Computed values

Compound	Space group	System	Functional	Remark	Quadrupole coupling eQVzz/h of ³³S [MHz]	Net spin on the atom (in its Voronoi cell) [electrons]
monoclinic indium gallium zinc oxide	P2/m	substitutional sulfur impurity at the oxygen site (SO), Ga and Zn ordered in rows, charge +3, spin 1/2, on the O site with 3 In and 1 Zn at a mean 2.12 Å, about C1 symmetry, nucleus: S with 1 O at 1.63 Å, 1 Zn at 2.37 Å and 1 In at 2.49 Å, part of the defect and with the most spin	DD-PBE0 on HSE06 geometries	this charge is never the stable one	45.0	0.485
diamond cubic elemental silicon	Fd-3m	carbon–sulfur defect pair (CSi–SSi), charge +1, spin 1/2, about C3v symmetry, nucleus: S with 3 Si at 2.30 to 2.31 Å, part of the defect, 3.21 Å from the atom with the most spin	PBEsol on HSE06 geometries	sensitive to the k-mesh	22.6	0.011
alpha-quartz silicon(IV) oxide	P3_221	substitutional sulfur impurity at the oxygen site (SO), charge +1, spin 1/2, about C1 symmetry, nucleus: S with 2 Si at 2.17 to 2.18 Å, part of the defect and with the most spin	r2SCAN on HSE06 geometries	-	-30.5	0.789
bixbyite diindium trioxide	Ia-3	substitutional sulfur impurity at the oxygen site (SO), charge +3, spin 1/2, about C1 symmetry, nucleus: S with 1 O at 1.59 Å and 3 In at 2.51 to 2.63 Å, part of the defect and with the most spin	r2SCAN on HSE06 geometries	this charge is never the stable one	41.5	0.391